Calculated properties

| formula | symmetry | system | theory | remark | result |
|---|---|---|---|---|---|
| diamond cubic Si | Fd-3m | defect pair of substitutional Au and substitutional C (AuSi–CSi), net spin 1 μB at charge 0 and 2 μB at charge -1 | DD-r²SCAN | the spin is unsure; from an extrapolated curve; such barriers missed their lab check, and real ones can be far lower | classical h⁺ capture barrier (CCD curve crossing, q_initial = -1) 0.63 eV |
| single Mn atom on free-standing monolayer 1H-MoSe2 with a V_MoSe6 vacancy complex (one Mo and its six Se neighbours missing) | - | where it lands | r²SCAN+rVV10 | this method missed its lab check | vertical distance from the sheet midplane 0.16 Å |
| acetone adsorbed on amorphous SiO2 with 4.1 OH per nm² | - | coverage 0.69 per nm², reacted: its O on 1 Si, 1 of its C on 1 O, inserted into a surface bond, and in the surface 1 Si-O bond opened | ωB97M-V//r²SCAN+rVV10 | the same calculation in r2SCAN+rVV10 missed its lab check; one small patch, and a learned potential made the glass; the surface is metastable, as it has a lower form; other products may be lower | reactive adsorption energy relative to the gas-phase molecule (negative = exothermic) -1.32 eV |
| AsGa | F-43m | ordered S-for-As substitution (1 per 8 As sites), neutral Ga8As7S cell of symmetry F-43m | r2SCAN | - | mean lattice parameter ⟨a⟩ (host-cell basis) 5.682 Å; ΔV per S atom vs. the undoped host 2.3 Å^3 |
| polar orthorhombic (Pca21) HfO2 | - | (101) film at -1% biaxial strain, uniform polarization reversal through the tetragonal structure | PBEsol | the same calculation in r2SCAN+rVV10 missed its lab check; real films switch at far lower fields | ideal coercive field from the steepest point of the switching energy profile, forward 17.5 MV/cm; Ec (intrinsic, max. path slope, backward) 17.7 MV/cm |
| scission of surface-bound IrH(CO)3 into surface-bound IrH(CO)2 and CO on Ir(111) | - | - | RPBE//rev-vdW-DF2 | - | ETS − EIS, with the adsorbed reactant as initial state 0.00 eV |
| reaction AlH(MeCp)* → AlH* + (MeCp)* on Al/Sc-terminated Al3Sc(111) | - | - | harmonic transition-state theory on RPBE//rev-vdW-DF2 | - | log10 of the forward rate coefficient in s⁻¹ at 200 °C 5.4; log10 of the forward rate coefficient in s⁻¹ at 300 °C 6.8; log10 of the forward rate coefficient in s⁻¹ at 400 °C 7.7; log10 of the reverse reaction rate per site in s⁻¹ at unit coverages and 300 °C 7.0 |
| Ti(0001) with 3.4 F/nm² on the terrace | - | etch step *TiF3 + *F → TiF4(g) (the Ti is an adatom, and takes F from the terrace), 1.19 nm² cell | rev-vdW-DF2//r²SCAN+rVV10 | not checked against measurements; its electronic state is in doubt; r2SCAN+rVV10's magnetism here may be an artefact | ΔE to the separated products 4.24 eV; reaction energy to the adsorbed products, before desorption 0.30 eV; reaction energy of the product desorption step 3.94 eV |
| Ge-Ge bond cleavage by F⁻ in the germanium cluster model GeH(OH)2-GeH3 in water | - | 3 further explicit waters, etchant at 1 mol/L, associative path | PBE0-D3(BJ)/SMD//B3LYP-D4 | this method missed its lab check | Gibbs free energy of association of the separated reactants into the reactant complex at 25 °C 24.8 kJ mol⁻¹; Gibbs free energy of the first intermediate (adduct) relative to the separated reactants at 25 °C 49.0 kJ mol⁻¹; free energy of the second transition state (Ge–Ge bond breaking) with respect to the isolated reactants at 25 °C 111.6 kJ mol⁻¹; free energy of intermediate 2, with the bond cleaved and a new group on the centre, relative to the isolated reactants at 25 °C 107.5 kJ mol⁻¹; free-energy change at 25 °C on going from the isolated reactants to the third transition state (formation of the Ge-O bond) 116.5 kJ mol⁻¹; ΔG(isolated reactants → IM3) at 25 °C (bond broken and new group on the center in IM3) 111.4 kJ mol⁻¹ |
| loss of F⁻ from C5F12 on gas-phase electron attachment to leave neutral CF3CF2CFCF2CF3 | - | parent molecule: perfluoropentane | ωB97M-V//ωB97X-D3(BJ) | not checked against measurements | thermochemical threshold at 0 K 1.50 eV |
| P42/nmc-phase Hf0.5Zr0.5O2 whose cation sites are 12.5% Y and whose O sites are 3.12% vacant, the vacancies compensating the dopant | - | clamped to the polar phase's (001) plane at +2% biaxial strain, in its own lowest orientation, one quasi-random Hf14Zr14Y4O62 cell | r2SCAN | not checked against measurements; the tetragonal cell is distorted, and is tetragonal only on average | shortest axis of the pseudocubic unit cell 5.090 Å; length of the middle pseudocubic axis 5.192 Å; max(apc, bpc, cpc) 5.378 Å |
| gaseous Co(CO)2(NO)(OH2) | - | name: aquadicarbonyl(nitrosyl)cobalt | ωB97M-V//ωB97X-D3(BJ) | not checked against measurements; spin-contaminated; not a one-electron transition, so may not be a spectrum's first strong band | vertical first electron affinity 0.17 eV |
| dissociation of gaseous YCl3(NH3) into YCl3 and NH3 | - | - | B2GP-PLYP-D3(BJ)//ωB97X-D3(BJ) | not checked against measurements | bond dissociation energy at 0 K 1.52 eV |
| Sc-terminated ScSi(010) surface with one Sc atom at 4.8 Å depth replaced by Mo | - | axes c < a < b | rev-vdW-DF2 | this method missed its lab check on pure metals; run without spin, though it may be magnetic | formation energy of substitutional Mo on the Sc site (referenced to the elemental solids) 1.51 eV |
| gaseous RuO⁺ | - | doublet, cation of: ruthenium monoxide | ωB97X-D3(BJ) | a ground state's spin is unsure | Ru–O separation 1.585 Å |
| initially clean diamond(100)-(2×1) with symmetric dimers after adsorption of 23.7 F atoms per nm² | - | removal of one surface atom as CF3(g), 1.01 nm² cell | r²SCAN+rVV10 | not checked against measurements; a rebuilt layer, which a real surface needn't reach; an upper bound; r2SCAN+rVV10's magnetism here may be an artefact | removal energy at the easiest site found, with any ligands taken from the surface 3.47 eV |
| TiN(111), with a full layer of O in the places of the next N, and H on one O in three | - | full inhibitor layer of bis(dimethylamino)dimethylsilane (bound by SiMe2(NMe2)2 + H* → SiC4H12N* + C2H7N), 1.62 nm² cell, 1.8 molecules per nm² | RPBE//r²SCAN+rVV10 | r2SCAN+rVV10 missed its lab check on layers' densities and losses; sensitive to the site; some protons have moved; this layer may not form | average energy change of the reaction per molecule -0.02 eV; reaction energy for refilling the vacancy left by the most weakly bound molecule 0.84 eV |
| Sr2Pb3 | P4/mbm | r2SCAN structure | HSE06 + Boltzmann transport with a constant mean free path | the same calculation in r2SCAN missed its lab check | normal Hall coefficient at 295 K (low field along a, negative for n-type conduction) 1.21 ×10⁻¹⁰ m³/C; ordinary Hall resistivity per unit field ρH/B at 295 K for weak B along c (negative for electron-like conduction) 10.3 ×10⁻¹⁰ m³/C; ordinary Hall coefficient R0 in the weak-field limit at 295 K, averaged over directions (negative for electron-like carriers) 4.23 ×10⁻¹⁰ m³/C |
| wurtzite AlN | P63mc | Ti on Al's site, in its lowest form at each charge | r2SCAN | not checked against measurements | minimum principal component of the elastic dipole tensor for q = 0 (positive = expansive) 3.3 eV; middle principal value of the elastic dipole tensor Pij at q = 0 (positive = expands the crystal) 7.1 eV; P1 in the 0 charge state (elastic dipole principal values ordered P1 ≥ P2 ≥ P3, positive for dilatation of the crystal) 9.0 eV |
| interstitial C at the asymmetric 53° grain boundary (12 -10 -2 3)/(-4 -6 10 13) in hcp Ru | - | site ranked 2 of 123 from the most stable by a learned potential, 0.77 solute atoms per nm² | r2SCAN | - | shortest carbon-ruthenium distance 2.02 Å; Q_Bader of solute C -0.81 e; atomic volume of the C solute (Voronoi) 10.0 Å^3 |
| amorphous In-Ga mixed oxide with a molar In-to-Ga ratio of 1:1 | - | O atom (bonded to 2 In and 1 Ga; 2.50 Å from the defect) at an O vacancy holding one H (charge -1; as H on metal; the missing O was bonded to 4 In; nearest metals In at 2.1 Å, In at 2.3 Å, In at 2.3 Å, In at 2.6 Å and Ga at 3.1 Å) | r2SCAN | not checked against measurements; a learned potential made the glass; it may ionize in a larger cell; metals trap two of the electrons, and in HSE06 such forms are almost never as stable as charge +1; without the cell's charged background, about 0.2 eV higher per unit of positive charge; with the core hole its sign may differ | initial-state O 1s core-level binding energy shift relative to the O average in the defect-free film -0.31 eV; O 1s binding energy shift without final-state effects, relative to the same atom in the absence of the defect 0.07 eV |
| dissociative electron attachment to gas-phase SbI2 yielding SbI⁻ + I | - | - | ωB97M-V//ωB97X-D3(BJ) | not checked against measurements | thermochemical threshold at 0 K 0.23 eV |
| low-density a-InGaZnO4 model with ρ = 5.24 g·cm⁻³ | - | In atom (neighbours O at 2.10, 2.12, 2.13, 2.13 and 2.20 Å; nearest metal Ga at 2.91 Å; 2.89 Å from the defect) at interstitial H (charge +1; as a hydroxyl; nearest metals In at 2.6 Å, In at 2.6 Å, In at 2.9 Å, Ga at 3.1 Å and In at 3.1 Å) | r2SCAN | such values missed their lab check, which had only other elements; a learned potential made the glass | ¹¹⁵In quadrupolar coupling constant C_Q 250 MHz; EFG asymmetry parameter η 0.84 |
| gas-phase reaction HfI4 + cyclo[OSiH2OSiH2] → Hf(OSiH2OSiH2I)I3 | - | second reactant: a molecular model of a siloxane ring of two Si; surface modeled: silica | r²SCAN-D4//ωB97X-D3(BJ) | not checked against measurements | singlet TS enthalpy relative to isolated reactants (T = 298 K) -36.7 kJ mol⁻¹ |
| gaseous Co(acac)2 | - | name: bis(acetylacetonato)cobalt | PBE0-D3(BJ)//ωB97X-D3(BJ) | not checked against measurements | VIE 7.98 eV; adiabatic ionization energy 7.40 eV |
| Si28B6P4O75 model of BPSG with three B and two P for every 14 Si | - | one CH4 molecule, at one cell's bottleneck, in a ring of 5 Si, 1 B, 1 P and 7 O atoms, centred 1.93 Å from the nearest atom of the undisturbed glass, closest contact H to O 2.10 Å, at the transition state | r²SCAN+rVV10 | the glass is a bond-switching model | ω_harm of the guest (13th highest mode, fixed host) 290 cm-1; ω_harm of the guest (14th highest mode, fixed host) 200 cm-1 |
| amorphous In-Zn mixed oxide with a molar In-to-Zn ratio of 1:2 | - | O atom (bonded to 2 In and 2 Zn; 2.57 Å from the defect) at an O vacancy (charge +2; the missing O was bonded to 4 In; nearest metals In at 2.1 Å, In at 2.2 Å, In at 2.4 Å, In at 2.8 Å and Zn at 3.0 Å) | HSE06 on r²SCAN geometries | such values missed their lab check; a learned potential made the glass; includes a lasting rearrangement of the glass | electric quadrupole coupling constant C_Q of the O-17 nucleus 3.81 MHz |
| ZrO2 (Pca2₁) doped with Sn at 3.12% of the cation sublattice | - | stress-free, one quasi-random Zr31SnO64 cell, uniform polarization reversal through the tetragonal structure | r2SCAN | not checked against measurements | barrier height for polarization switching 39.9 meV per formula unit; energy of the switched state referenced to the as-built state, dopants staying on the same sites 0.1 meV per formula unit; switched charge density along c divided by two (Ps) 50.3 μC/cm² |
| Zr(CH3NCH2)(N(CH3)2)2Cp adsorbed on Si-terminated ZrSi2(021) (axes c < a < b) | - | - | r²SCAN+rVV10//rev-vdW-DF2 | the same calculation in rev-vdW-DF2 missed its lab check | formation energy relative to Zr(s), CH4(g), NH3(g) and H2(g) 8.28 eV |
| Al | Fm-3m | substitutional Co (CoAl), 108-site supercell | r2SCAN | - | Co magnetic moment 0.12 μB |
| interstitial H in amorphous In-Ga-Zn oxide (In:Ga:Zn = 3:2:1) | - | 174-atom sample no. 5 | HSE06 (relaxed in HSE06) + transition-state theory with r²SCAN prefactors | a learned potential made the glass; the activation energy is too high, to judge by measurements | log10 D (cm²/s) at 100 °C, q = +1 -14.8; log10 D (cm²/s) at 200 °C, q = +1 -12.1; log10 D (cm²/s) at 300 °C, q = +1 -10.3; log10 D (cm²/s) at 400 °C, q = +1 -9.2 |
| polar orthorhombic (Pca21) Hf0.5Zr0.5O2 with Co on 6.25% of the cation sites and compensating vacancies on 3.12% of the O sites | - | stress-free, one quasi-random Hf15Zr15Co2O62 cell, uniform polarization reversal with oxygen crossing the cation planes, through Pbcm | r²SCAN+rVV10 | not checked against measurements | barrier height for polarization switching 160.0 meV per formula unit; energy of the switched state referenced to the as-built state, dopants staying on the same sites 20.0 meV per formula unit; switched charge density along c divided by two (Ps) 69.4 μC/cm² |